First-principles data

| crystal | case | functional | remark | result |
|---|---|---|---|---|
| vacant O site near the junction of SiO₂ with the (111) surface of Si | d = 5.6 Å from interface 2 into a-SiO₂, local coordination 2 × Si | HSE06 hybrid DFT | one site in one model; this method missed its lab check | isotropic 29Si hyperfine splitting constant of the atom bearing the most spin density, in the +1 charge state -1042.0 MHz |
| O vacancy in the near-interface region of a SiO₂/Si₃N₄ heterostructure | d = 4.1 Å from interface 2 into a-SiO₂, local coordination 2 × Si | HSE06 hybrid DFT | one site in one model; this method missed its lab check | isotropic 29Si hyperfine splitting constant of the atom bearing the most spin density, in the +1 charge state -1155.3 MHz |
| Si₂N₂O/Si(001) | Si dangling bond (backed by three Si, a centre of the Pb family) near the interface, distance from interface 1 into the Si: 0.9 Å | HSE06 hybrid DFT | one site in one model; this method missed its lab check | isotropic 29Si hyperfine splitting constant of the atom bearing the most spin density, in the 0 charge state -267.2 MHz |
| Si3≡Si• dangling bond near the HfSiO₄/Si(001) interface | interface 1 (HfSiO₄ on the upper Si(001) face), 0.7 Å into the Si | HSE06 hybrid DFT | one site in one model; this method missed its lab check | isotropic 29Si hyperfine splitting constant of the atom bearing the most spin density, in the 0 charge state -287.6 MHz |
| O vacancy near the amorphous SiO₂/amorphous InGaZnO₄ interface | d = 3.2 Å from interface 1 into a-SiO₂, local coordination 2 × Si | HSE06 hybrid DFT | one site in one model; this method missed its lab check | isotropic 29Si hyperfine splitting constant of the atom bearing the most spin density, in the +1 charge state -213.5 MHz |
| vacant N site near the junction of Si₄O₅N₂ with the (001) surface of Si | d = 0.1 Å from interface 2 into a-Si₄O₅N₂, local coordination 3 × Si | HSE06 hybrid DFT | one site in one model; the defect moves or rebonds away from this site; this method missed its lab check | isotropic 29Si hyperfine splitting constant of the atom bearing the most spin density, in the 0 charge state -57.0 MHz |
| H atom in an interstitial position near the boundary between monoclinic HfO₂(001) and amorphous SiO₂ | 0.6 Å into the monoclinic HfO2 from interface 2, bonded to 1 O at charge +2, bonded to 1 Hf + 1 Si at charge -1 | HSE06 hybrid DFT | one site in one model; the H stays a proton, with its electrons on the stack's own atoms; this method missed its lab check | isotropic 29Si hyperfine splitting constant of the atom bearing the most spin density, in the 0 charge state -1365.9 MHz |
| vacant N site near the junction of Si₃N₄ with the (111) surface of Si | d = 2.2 Å from interface 2 into a-Si₃N₄, local coordination 3 × Si | HSE06 hybrid DFT | one site in one model; this method missed its lab check | isotropic 29Si hyperfine splitting constant of the atom bearing the most spin density, in the 0 charge state -478.4 MHz |
| a C vacancy near the interface of SiO2 on 4H-SiC(11-20) | 3.8 Å into the 4H-SiC from interface 2, at a site bonded to 4 Si | HSE06 hybrid DFT | one site in one model; this method missed its lab check | isotropic 29Si hyperfine splitting constant of the atom bearing the most spin density, in the +1 charge state -162.0 MHz |
| O vacancy near the interface of SiO₂ on polar GaN surfaces | amorphous SiO₂ on GaN(0001) (Ga face), interface no. 1, 5.8 Å from the interface into the SiO₂, site with 2 Si nearest neighbours | HSE06 hybrid DFT | one site in one model; this method missed its lab check | isotropic 29Si hyperfine splitting constant of the atom bearing the most spin density, in the +1 charge state -1134.2 MHz |
| O vacancy near the amorphous Al₂O₃/amorphous SiO₂ interface | d = 4.5 Å from interface 2 into a-SiO₂, local coordination 2 × Si | HSE06 hybrid DFT | one site in one model; this method missed its lab check | isotropic 29Si hyperfine splitting constant of the atom bearing the most spin density, in the +1 charge state -1218.4 MHz |
| V_Si defect in the near-interface region of SiO₂-on-Si₀.₇₅Ge₀.₂₅(001) with Si₀.₇₅Ge₀.₂₅ pseudomorphically strained to Si | distance into Si₀.₇₅Ge₀.₂₅ from interface 2: 8.9 Å, first coordination shell of 1 Ge and 3 Si | HSE06 hybrid DFT | one site in one model; this method missed its lab check | isotropic 29Si hyperfine splitting constant of the atom bearing the most spin density, in the +1 charge state -314.8 MHz |